First-principles data

Within PBE, TbHg3 (P63/mmc) is found to have a formation energy of -0.38 eV per atom. Within r2SCAN, Mn2MoAl (Fm-3m) is found to have a calculated band gap of 0.00 eV.